{"compound": "V-for-W substitution in 4% biaxially tensile-strained freestanding monolayer 2H-WS2", "method": "hybrid DFT (HSE06)", "remark": "a hybrid suits the metal reservoir poorly; not checked against measurements", "formation energy in the neutral charge state with bulk bcc V and bcc W as references [eV]": -0.26}
{"compound": "initially unpassivated AlN(10-10) with hydrogen adsorbed to an areal density of 8.6 atoms/nm²", "system": "removal of one surface atom as NH3(g), surface area of 0.93 nm² per cell", "method": "HSE06//r2SCAN+rVV10", "remark": "not checked against measurements; an upper bound", "removal energy at the easiest site found, with any ligands taken from the surface [eV]": 5.71}
{"compound": "Ir(111), with a quarter layer of O in fcc hollows (2×2)", "system": "W atom (bonded to 5 Cl, and to O of the surface) of intact adsorbed WCl5, coverage 0.98 per nm²", "method": "RPBE ΔSCF on r2SCAN+rVV10 geometries", "remark": "not checked against measurements; a bond of the surface opens; less sure for a transition metal in a compound", "W 4f7/2 binding energy shift relative to W bonded to 6 F in gas-phase WF6, with the work function of the adsorbate-free surface added [eV]": -6.62}
{"compound": "HF adsorbed on Si-terminated NiSi2(111)", "method": "rev-vdW-DF2", "ΔE_ZPE,ads [eV]": 0.03, "sum of net atomic Bader charges over the adsorbate [e]": -0.08, "ΔΦ_ads at an area of 1.15 nm² per adsorbate [eV]": 0.54, "highest harmonic vibrational frequency of the adsorbate [cm^-1]": 3606}
{"compound": "the gas-phase dissociative ionization e⁻ + IrOF3 → IrOF2 + F⁺ + 2 e⁻", "method": "CCSD(T)//ωB97X-D3(BJ)", "remark": "not checked against measurements; some of this molecule's thresholds have a large triples correction", "thermodynamic threshold energy at 0 K [eV]": 20.29}
{"compound": "θ-CuGa2", "space_group": "#123", "system": "orientation-averaged, single crystal, diffuse surface scattering (p = 0)", "method": "PBEsol + a Boltzmann size-effect model", "remark": "not checked against measurements; its bulk resistivity comes from a calculation that missed its lab check", "295 K resistivity of a 5 nm-thick film [μΩ cm]": 16.4, "295 K resistivity of a 10 nm-thick film [μΩ cm]": 11.9, "295 K resistivity of a 20 nm-thick film [μΩ cm]": 9.44, "295 K resistivity of a 50 nm-thick film [μΩ cm]": 7.93}
{"compound": "SZn", "space_group": "#216", "system": "embedded four-layer slab with hexagonal stacking on (111), both faces combined, in a supercell with a 50 Å repeat", "method": "HSE06 on r2SCAN geometries", "remark": "not checked against measurements", "computed bandgap of the fault-free crystal [eV]": 3.376}
{"compound": "gas-phase DEA reaction GeF3I + e⁻ → GeF3 + I⁻", "method": "B2GP-PLYP-D3(BJ)//ωB97X-D3(BJ)", "remark": "not checked against measurements", "thermodynamic threshold energy at 0 K [eV]": -0.15}
{"compound": "the gas-phase dissociative electron attachment e⁻ + SnMe2Et → SnMeEt + CH3⁻", "method": "r2SCAN-D4//ωB97X-D3(BJ)", "remark": "not checked against measurements", "thermodynamic threshold energy at 0 K [eV]": 1.75}
{"compound": "4H-CSi", "space_group": "#186", "system": "hydrogen–vacancy complex (H_i–V_C), lowest-energy configuration for each charge state", "method": "DD-r2SCAN", "remark": "not checked against measurements", "lowest principal value of the force dipole tensor at defect charge q = 0 (positive when it dilates the crystal) [eV]": -12.6, "intermediate eigenvalue of the elastic dipole tensor in charge state 0 (positive for lattice expansion) [eV]": 7.7, "largest eigenvalue of the defect force-dipole tensor at charge 0 (positive when the defect expands the lattice) [eV]": 11.4}
{"compound": "monoclinic HfO2", "space_group": "#14", "system": "vacancy–aluminum complex (V_O–Al_Hf), charge 0, spin 1/2, on the O site with 3 Hf at a mean 2.08 Å, about C1 symmetry, nucleus: O with 3 Hf at 2.06 to 2.10 Å, 2.1 Å from the atom with the most spin", "method": "r2SCAN on HSE06 geometries", "¹⁷O NQCC [MHz]": -1.19, "spin density integrated over the atom's Voronoi cell [electrons]": 0.053}
{"compound": "the gas-phase ligand exchange SiHCl3 + BCl3 → SiCl4 + BHCl2", "method": "ωB97X-D3(BJ)", "entropy of the singlet transition state relative to the separated reactants at 298 K and 1 bar [J/(mol K)]": -164.4, "ZPE correction to the singlet barrier height measured from the isolated reactants [kJ/mol]": 4.6}